First-principles data

* orthorhombic Li4Pt3Bi3 (Imm2, orthorhombic): r2SCAN volume 19.4 Å³ per atom